Calculated properties

Pca2₁ HfO2 with 6.25% In on cation sites, compensated by vacancies on 1.56% of O sites, epitaxially strained to the (111) plane of the polar phase at 0% biaxial strain, in its own lowest-energy orientation, single Hf30In2O63 SQS; r2SCAN meta-GGA (remark: not checked against measurements); shortest edge of the pseudocubic cell: 5.040 Å; middle edge of the pseudocubic cell: 5.074 Å; longest edge of the pseudocubic cell: 5.255 Å
non-polar orthorhombic (Pbcn) Hf0.5Zr0.5O2 with Sc on 6.25% of the cation sites and Cl on 3.12% of the anion sites, stress-free, one quasi-random Hf15Zr15Sc2O62Cl2 cell; GGA-PBEsol (remark: not checked against measurements); shortest edge of the pseudocubic cell: 4.971 Å; middle edge of the pseudocubic cell: 5.220 Å; longest edge of the pseudocubic cell: 5.722 Å
polar orthorhombic (Pca21) Hf0.5Zr0.5O2 with Sr on 3.12% of the cation sites and compensating vacancies on 1.56% of the O sites, clamped to the polar phase's (001) plane at +2% biaxial strain, in its own lowest orientation, one quasi-random Zr16Hf15SrO63 cell; GGA-PBEsol (remark: not checked against measurements); shortest edge of the pseudocubic cell: 4.983 Å; middle edge of the pseudocubic cell: 5.141 Å; longest edge of the pseudocubic cell: 5.358 Å
Ti-doped polar orthorhombic HfO2 (Pca2₁) with Ti on 12.5% of cation sites, epitaxially strained to the (111) plane of the polar phase at 0% biaxial strain, in its own lowest-energy orientation, single Hf28Ti4O64 SQS; r2SCAN+rVV10 (remark: not checked against measurements); shortest edge of the pseudocubic cell: 4.973 Å; middle edge of the pseudocubic cell: 5.015 Å; longest edge of the pseudocubic cell: 5.216 Å
tetragonal (P42/nmc) Hf0.5Zr0.5O2 with N on 3.12% and F on 3.12% of the anion sites, zero pressure, one Hf16Zr16O60N2F2 SQS; r2SCAN meta-GGA (remark: not checked against measurements; the tetragonal cell is distorted, and is tetragonal only on average); shortest edge of the pseudocubic cell: 5.091 Å; middle edge of the pseudocubic cell: 5.104 Å; longest edge of the pseudocubic cell: 5.232 Å
magnesium and tantalum co-doped HfO2, antipolar orthorhombic phase (Pbca), at 6.25% and 12.5% of cation sites, respectively, zero pressure, one Hf26Ta4Mg2O64 SQS; DFT-LDA (remark: not checked against measurements); shortest edge of the pseudocubic cell: 4.927 Å; middle edge of the pseudocubic cell: 4.984 Å; longest edge of the pseudocubic cell: 5.156 Å
lutetium-doped HfO2, monoclinic P21/c polymorph, 6.25% cation-site substitution, 1.56% of O sites vacant as compensation, epitaxially strained to the (111) plane of the polar phase at +2% biaxial strain, in its own lowest-energy orientation, single Hf30Lu2O63 SQS; DFT-LDA (remark: not checked against measurements); shortest edge of the pseudocubic cell: 4.901 Å; middle edge of the pseudocubic cell: 5.058 Å; longest edge of the pseudocubic cell: 5.268 Å
antipolar Pbca Hf0.5Zr0.5O2 co-doped with 6.25% La on the cation sublattice and 3.12% H on the anion sublattice, zero pressure, one Hf15Zr15La2O62H2 SQS; r2SCAN+rVV10 (remark: not checked against measurements); shortest edge of the pseudocubic cell: 5.044 Å; middle edge of the pseudocubic cell: 5.102 Å; longest edge of the pseudocubic cell: 5.263 Å
tetragonal ZrO2:Ba,W (P42/nmc, 3.12% Ba and 3.12% W relative to all cations), zero pressure, one Zr30BaWO64 SQS; DFT-LDA (remark: not checked against measurements); shortest edge of the pseudocubic cell: 5.054 Å; middle edge of the pseudocubic cell: 5.074 Å; longest edge of the pseudocubic cell: 5.141 Å
monoclinic P21/c ZrO2 co-doped with Ge (6.25%) and Ti (6.25%) on the cation sublattice, zero pressure, one Zr28Ge2Ti2O64 SQS; GGA-PBEsol (remark: not checked against measurements); shortest edge of the pseudocubic cell: 5.092 Å; middle edge of the pseudocubic cell: 5.143 Å; longest edge of the pseudocubic cell: 5.308 Å